Calculated properties

rev-vdW-DF2 gives H adatom on Ru(0001) precovered with 2.5 CN per nm² (A = 1.59 nm²) (remark: this method missed its lab check on clean surfaces; the clean surface's cell may differ in width) a change in adsorption energy from the clean surface (positive if weaker) of 0.04 eV.

r2SCAN+rVV10//rev-vdW-DF2 gives N2H4 adsorbed on Rh(111) precovered with 1.9 acac per nm² (1.57 nm² cell, acac: acetylacetonate) (remark: the same calculation in rev-vdW-DF2 missed its lab check on clean surfaces; the slab's lower magnetic state isn't used; the clean surface's cell may differ in width) a change in adsorption energy from the clean surface (positive if weaker) of -0.56 eV.

RPBE//rev-vdW-DF2 gives NH3 on EtCp-precovered Ir(111) (1.2 EtCp/nm²) (A = 1.61 nm²) (remark: the same calculation in rev-vdW-DF2 missed its lab check on clean surfaces; the clean surface's cell may differ in width) a change in adsorption energy from the clean surface (positive if weaker) of 0.27 eV.

optB88-vdW//rev-vdW-DF2 predicts that H adatom on Mo(110) precovered with 1.1 C6H6 per nm² (A = 1.75 nm²) (remark: the same calculation in rev-vdW-DF2 missed its lab check on clean surfaces; the clean surface's cell may differ in width) has a change in adsorption energy from the clean surface (positive if weaker) of -0.02 eV.

rev-vdW-DF2 predicts that Ni(acac)2 adsorbed on Al/Ni-terminated NiAl(110) precovered with 12.2 Al per nm² (1.64 nm² cell, acac: acetylacetonate) (remark: this method missed its lab check on clean surfaces; an adsorbed state may be short-lived; it binds differently on the clean surface) has a change in adsorption energy from the clean surface (positive if weaker) of -1.50 eV.

r2SCAN+rVV10//rev-vdW-DF2 predicts that Al(CH3)3 adsorbed on Al-terminated θ-CuAl2(001) precovered with 1.6 dmap per nm² (1.83 nm² cell, dmap: 1-dimethylamino-2-propoxide) (remark: the same calculation in rev-vdW-DF2 missed its lab check on clean surfaces; the clean surface's cell may differ in width) has a change in adsorption energy from the clean surface (positive if weaker) of 0.22 eV.

rev-vdW-DF2 predicts that Ti(CH3CH(CH3)O)4 adsorbed on Al-terminated Al3Ti(110) precovered with 5.9 CH3 per nm² (A = 1.87 nm²) (remark: this method missed its lab check on clean surfaces; an adsorbed state may be short-lived; it binds differently on the clean surface) has a change in adsorption energy from the clean surface (positive if weaker) of 2.44 eV.

optB88-vdW//rev-vdW-DF2 gives SiH4 adsorbed on Ni/Si-terminated NiSi(111) precovered with 0.6 iPr-dad per nm² (1.54 nm² cell, iPr-dad: 1,4-diisopropyl-1,4-diazabutadiene) (remark: the same calculation in rev-vdW-DF2 missed its lab check on clean surfaces; the clean surface's cell may differ in width) a change in adsorption energy from the clean surface (positive if weaker) of -0.04 eV.

optB88-vdW//rev-vdW-DF2 gives Si3H8 on the Si-terminated tetragonal MoSi2(112) surface at an initial O coverage of 12.1 atoms/nm² (A = 1.24 nm²) (remark: the same calculation in rev-vdW-DF2 missed its lab check on clean surfaces; the surface itself rearranges; the layer has a lower arrangement that the search missed; may include a further rebuilding of the surface; it binds differently on the clean surface) a change in adsorption energy from the clean surface (positive if weaker) of -0.28 eV.

rev-vdW-DF2 gives adsorbed Si2H6 on the Si-terminated (111) surface of C54-phase TiSi2 at a preadsorbed Si coverage of 8.8 atoms nm⁻² (A = 1.36 nm²) (remark: this method missed its lab check on clean surfaces; an adsorbed state may be short-lived; it binds differently on the clean surface) a change in adsorption energy from the clean surface (positive if weaker) of 0.21 eV.